Crystal & Symmetry & System & Functional & Remark & Result \\
\hline
orthorhombic Hf$_{0.5}$Zr$_{0.5}$O$_2$ slab between the (111) surfaces of two TiN electrodes & - & Ti atom (bonded to 2 O at 2.01 to 2.12 Å, 3 N at 2.07 to 2.16 Å and 1 Al at 2.88 Å; bonded to the added Al; in the electrode's outer plane that the polarization points towards) at Al on Zr's site (2.8 Å into the orthorhombic Hf0.5Zr0.5O2 from the electrode's outer plane that the polarization points towards) in a stack & LAK ΔSCF on r²SCAN geometries & atoms' shifts narrowly missed their lab check; one small model of the interface; the stack's own moments are left out & Ti 2p core-level shift (CLS) referenced to the same atom in the defect-free cell 0.18 eV \\
MIM structure with a monoclinic HfO$_2$(001) dielectric and TiN(111) electrodes & - & Ti atom (bonded to 3 N at 2.00 to 2.14 Å and 3 O at 2.03 to 2.17 Å; bonded to the added O; in the electrode's outer plane) at interstitial O (0.9 Å outside the electrode's outer plane) in a stack & LAK ΔSCF on r²SCAN geometries & atoms' shifts narrowly missed their lab check; one small model of the interface & Ti 2p core-level shift (CLS) referenced to the same atom in the defect-free cell 0.30 eV \\
a-HfO$_2$ and a-SiO$_2$ between two TiN(001) electrodes (+1.7 O/nm²) & - & Ti atom (bonded to 1 O at 2.02 Å and 4 N at 2.04 to 2.17 Å; 2.2 Å from the defect's centre; in the electrode's outer plane against the amorphous HfO2) at an N vacancy (in the electrode's outer plane against the amorphous HfO2) in a stack & LAK ΔSCF on r²SCAN geometries & atoms' shifts narrowly missed their lab check; one small model of the interface; the stack has a lower, rebuilt form & Ti 2p core-level shift (CLS) referenced to the same atom in the defect-free cell -0.29 eV \\
MIM structure with a monoclinic ZrO$_2$(010) dielectric and TiN(001) electrodes & - & Ti atom (bonded to 5 N at 2.05 to 2.16 Å; 2.1 Å from the defect's centre; in the electrode's outer plane) at an O vacancy (2.0 Å into the monoclinic ZrO2(010) from the electrode's outer plane) in a stack & r²SCAN ΔSCF & atoms' shifts narrowly missed their lab check; one small model of the interface; the stack has a lower, rebuilt form; the stack's own moments are left out & Ti 2p core-level shift (CLS) referenced to the same atom in the defect-free cell -0.33 eV \\
rutile TiO$_2$ & - & ($\mathrm{Ga_{Ti}}$–$\mathrm{Ga_{Ti}}$) defect complex, charge -2, atom: Ti with 6 O at 1.85 to 2.09 Å, 3.5 Å from the defect & PBEsol ΔSCF on r²SCAN geometries & such values missed their lab check, which had only other elements & Ti 2p BE shift vs. pristine crystal -0.08 eV \\
4H-SiC & P63mc & Ti on Si's site next to a vacancy of C, 4H polytype, charge +2, on the C site with 4 Si at 1.88 to 1.90 Å and the Si site with 4 C at 1.88 to 1.89 Å, atom: Ti with 3 C at 1.99 to 2.04 Å, part of the defect & PBEsol ΔSCF on r²SCAN geometries & such values missed their lab check, which had only other elements & Ti 2p core-level shift with respect to Ti_Si in the 0 charge state 1.24 eV \\
beta-Si$_3$N$_4$ & P6$_3$/m, #176 & ($\mathrm{Ti_{Si}}$–$\mathrm{B_{Si}}$) defect complex, charge -1, atom: Ti with 5 N at 1.85 to 2.77 Å, part of the defect & PBEsol ΔSCF on r²SCAN geometries & such values missed their lab check, which had only other elements & Ti 2p core-level shift with respect to Ti_Si in the 0 charge state -0.59 eV \\
monoclinic HfO$_2$ & P2$_1$/c, #14 & ($\mathrm{Zr_{Hf}}$–$\mathrm{Ti_{Hf}}$) defect complex, charge 0, atom: Ti with 7 O at 1.89 to 2.31 Å, part of the defect & HSE06 ΔSCF on r²SCAN geometries & such values missed their lab check, which had only other elements & Ti 2p core-level shift with respect to Ti_Hf in the 0 charge state 0.00 eV \\
baddeleyite (ZrO$_2$) & - & ($\mathrm{F_{i}}$–$\mathrm{Ti_{Zr}}$) defect complex, charge -1, atom: Ti with 7 O at 1.86 to 2.56 Å, part of the defect & PBEsol ΔSCF on r²SCAN geometries & such values missed their lab check, which had only other elements & Ti 2p core-level shift with respect to Ti_Zr in the 0 charge state -0.27 eV \\